Computed values

| formula | symmetry | system | theory | remark | result |
|---|---|---|---|---|---|
| conversion of the ring species cyclo[CCCH2CH2CCHCH2CH2]* to cyclo[CCCH2CH2CCCH2CH2]* with release of H* onto Ir(211) | - | - | optB88-vdW//rev-vdW-DF2 | the same calculation in rev-vdW-DF2 missed its lab check; a much lower path may exist | activation barrier from the adsorbed reactant 1.48 eV |
| alpha-quartz SiO2 | P3_221 | As-H pair (As_Si–H_i), charge 0, atom: As with 3 O at 1.77 to 1.79 Å, part of the defect | r2SCAN ΔSCF | such values missed their lab check | core-level As 3d binding-energy shift (relative to As on Si's site at charge +1) -3.12 eV; initial-state part of the As 3d shift (relative to As on Si's site at charge +1) -3.57 eV; final-state (screening) part of the As 3d shift (relative to As on Si's site at charge +1) 0.45 eV |
| amorphous In-Ga-Zn oxide (In:Ga:Zn = 1:1:2) | - | O atom (bonded to 2 In, 1 Ga and 1 Zn at 1.92 to 2.38 Å), defect-free, quenched sample 3 | LAK on r2SCAN geometries | such values missed their lab check; a learned potential made the glass | quadrupole coupling C_Q of ¹⁷O 2.06 MHz |
| co-substituted layered hexagonal AlN (no buckling allowed) with Zn at a cation fraction of 8.33% and O at an anion fraction of 8.33% | - | fully relaxed, single Al44Zn4N44O4 SQS | DFT (PBEsol) | not checked against measurements | energy relative to the wurtzite phase 193.9 meV per formula unit |
| bixbyite In2O3 | - | substitutional Fe impurity at the In site (Fe_In), charge +1, spin 2, on the In site with 6 O at a mean 2.19 Å, about C2 symmetry, nucleus: In with 6 O at 2.12 to 2.39 Å, 3.85 Å from the atom with the most spin, mean of 2 alike | HSE06 hybrid DFT | the isotropic part lacks core polarization | isotropic ¹¹⁵In hyperfine coupling a 6.73 MHz; axial ¹¹⁵In hyperfine coupling b (A∥ = a + 2b) 0.66 MHz |
| nitrogen–magnesium neutral-atom pair in isolation | - | pair energy minus the sum of the isolated-atom energies, lowest state found | scalar-relativistic CCSD(T) | not checked against measurements; less sure, as one determinant describes the pair poorly | interaction energy (1.3 Å apart) 7.153 eV |
| rutile SnO2 | - | substitutional Si impurity at the Sn site (Si_Sn), ground-state structure at each charge state q | HSE06 hybrid DFT | not checked against measurements | lowest principal value of the elastic dipole (positive if it expands the crystal) (charge 0) -24.3 eV; middle principal value of the elastic dipole (positive if it expands the crystal) (charge 0) -17.5 eV; highest principal value of the elastic dipole (positive if it expands the crystal) (charge 0) -15.7 eV |
| bare (110) face of molybdenum | - | reaction GaCl3 → GaCl2* + Cl* at a full inhibitor layer of aniline (bound by aniline → C6H6N* + ½ H2; 2.6 per nm²), cell footprint 1.54 nm², gas pressure set to 10 Pa | transition-state theory on rev-vdW-DF2//r2SCAN+rVV10 | not checked against measurements; from a constrained structure, not a true saddle; the inhibitors move aside, over an unknown barrier; the product can fall back, so it assumes a further step that takes 1 s; with estimated vibrations | log10 of the net rate per site in s⁻¹, ignoring competing reactions (150 °C) -4.6; log10 of the net rate per site in s⁻¹, ignoring competing reactions (250 °C) -4.8; log10 of the net rate per site in s⁻¹, ignoring competing reactions (350 °C) -6.1 |
| interstitial O in amorphous In-Ga-Zn oxide (In:Ga:Zn = 1:4:1) | - | at a site where it rests at charge 0 as a peroxide ion, with O bonded to Ga at 1.92 Å, Ga at 1.95 Å, and O bonded to Ga at 2.03 Å, Zn at 2.06 Å, Fermi level at the conduction band minimum, against ½O2 | DD-PBE0 | a learned potential made the glass; not checked against measurements, and a related check on crystals missed; one site in one model | formation energy (charge 0) 0.74 eV; formation energy (charge -2) -2.15 eV |
| reaction Ti(CH3)2Cp2(g) + 3 [Al(CH3)2Cl]2(g) + 13/2 H2(g) → Al3Ti(s) + 3 Al(CH3)Cl2(g) + 2 CpH(g) + 11 CH4(g) | - | - | r2SCAN+rVV10//rev-vdW-DF2 | this method missed its lab check, putting depositions too far uphill | electronic reaction energy -2.66 eV; reaction free energy with each gas at 1 bar (200 °C) -5.39 eV; reaction free energy with each gas at 1 bar (300 °C) -6.11 eV; reaction free energy with each gas at 1 bar (400 °C) -6.78 eV |
| amorphous InGaZnO4 of low density (4.75 g/cm³) | - | In atom (with a share of the trapped electrons; neighbours O at 2.14, 2.18, 2.29 and 2.54 Å; nearest metal In at 2.86 Å; 1.94 Å from the defect) at an O vacancy (charge 0; the missing O was bonded to 3 In; nearest metals In at 1.9 Å, In at 2.1 Å, In at 2.4 Å, Ga at 3.3 Å and Ga at 3.6 Å) | HSE06 on r2SCAN geometries | such values missed their lab check, which had only other elements; a learned potential made the glass | quadrupole coupling C_Q of ¹¹⁵In -417 MHz; field-gradient asymmetry η 0.62 |
| WF6 adsorbed on bare Co(0001) | - | coverage 1.19 per nm², intact | r2SCAN+rVV10 | this method missed its lab check; partly dissociated, with a bond stretched by over 18% | adsorption energy (negative if bound) -0.83 eV |
| ruthenium–xenon neutral-atom pair in isolation | - | lowest-energy state found, separate α and β spatial orbitals | scalar-relativistic ωB97M-V | unlike r2SCAN's | net number of unpaired spins (0.5 Å apart) 2; net number of unpaired spins (2.6 Å apart) 2 |
| gas-phase dissociative electron attachment e⁻ + SiCl2(SMe2) → SiCl(SMe2)⁻ + Cl | - | - | B2GP-PLYP-D3(BJ)//ωB97X-D3(BJ) | not checked against measurements; a ground state's spin is unsure | thermochemical threshold energy at 0 K 3.60 eV |
| tetragonal ZrO2 (P42/nmc) whose cation sites are 12.5% La and 6.25% Ce and whose O sites are 3.12% vacant for charge compensation | - | fully relaxed, single Zr26La4Ce2O62 SQS | HSE06 on r2SCAN+rVV10 geometries | not checked against measurements; the tetragonal cell is distorted, and is tetragonal only on average | calculated band gap (counting any defect levels) 3.69 eV |
| bare (-111) surface of monoclinic HfO2 | - | ligand transfer O* + COF2 → O-COF* + F*, which hands F to a top Hf atom (originally bonded to 6 O), 1.31 nm² surface cell | HSE06-D3(BJ)//r2SCAN+rVV10 | not checked against measurements | adsorption energy before reaction (negative if bound) -0.70 eV; reaction energy (from the separated reactants to the product) -3.00 eV |
| 4H-SiC | P63mc | Ge on Si's site, on the 2b site with 4 C neighbours at a mean 1.89 Å | DD-RSH-CAM | - | only stable charge 0.00 e |
| (0001)-oriented wurtzite Al0.75Sc0.25N between shorted (111)-oriented chromium electrodes | - | monodomain layer 8 cation planes thick, lower-fraction cation ordered into zigzag chains, abrupt junctions, bcc Cr strained to be commensurate with the layer | HSE06 band edges on the r2SCAN+rVV10 line-up | this method missed its lab check; the electrode is strained by up to 7.1%; an electrode reconstructed; sensitive to spin | electron barrier (interface that the polarization points away from) 1.99 eV; electron barrier (interface that the polarization points toward) 2.06 eV; hole barrier (interface that the polarization points away from) 2.96 eV; hole barrier (interface that the polarization points toward) 2.89 eV |
| C dangling bond back-bonded to three Si atoms near the interface of SiO2 on the polar faces of 4H-SiC (model 3) | - | 0.7 Å into the 4H-SiC from interface 2, the C face, (000-1), of 4H-SiC against SiO2, total charge 0, reaction: C• + H2 → C-H + H | LC-ωPBE | one path at one site in one model; the same calculation in HSE06 missed its lab check | forward barrier 0.37 eV; reverse barrier 0.40 eV; reaction energy (final less initial state) -0.03 eV |
| diamond-cubic Ge | - | substitutional N (N_Ge), spin state with total moment 1 μB for defect charge 0 and 0 μB for defect charge -1, metastable form of the defect at charge 0 | DD-r2SCAN | from an extrapolated curve; such barriers missed their lab check, and real ones can be far lower | classical capture barrier from the configuration-coordinate curves (hole capture at charge -1) 0.00 eV; Marcus capture barrier (hole capture at charge -1) 0.00 eV |
| O-site N dopant in amorphous InGaZnO (In/Ga/Zn = 1/2/1) | - | at the oxygen site bound to gallium at 1.82 and 1.87 Å and to indium at 2.08 Å before defect formation | HSE06 hybrid DFT | a learned potential made the glass; not checked against measurements, and a related check on crystals missed; one site in one model | transition level above valence band (+1/-1) 1.62 eV |
| gas-phase dipolar dissociation e⁻ + WCl5(NH2) → WCl5⁻ + NH2⁺ + e⁻ | - | - | r2SCAN-D4//ωB97X-D3(BJ) | not checked against measurements | thermochemical threshold energy at 0 K 10.35 eV |
| rutile-type TiO2 with 2 substitutional Y on the Ti sublattice and 1 vacancy on the O sublattice per 8-formula-unit cell | - | lowest arrangement found, (110) film clamped to the lattice of SnO2, space group Imm2, the ideal rutile cell's axes a ≤ b | r2SCAN+rVV10 | not checked against measurements; for one orientation of the dopants | lattice constant a 4.723 Å; lattice constant b 4.723 Å; lattice constant c 3.207 Å; volume per formula unit 35.61 Å³; largest deviation of a cell angle from 90° 5.4 degrees |
| H3PO4 attack on a Ga(OH)2(H2O)-AsH2 cluster representing GaAs with Ga–As bond rupture in aqueous medium | - | no further explicit waters, etchant at 1 mol/L, a path on which the metal first binds the new group | ωB97M-V/SMD//B3LYP-D4 | this method missed its lab check; no saddle was found, so a constrained structure stands in for it; includes the metal's uptake of water; the metal may hold too few waters | electronic energy of the third transition state relative to the separated reactants (Ga-As breaks) -58.0 kJ/mol |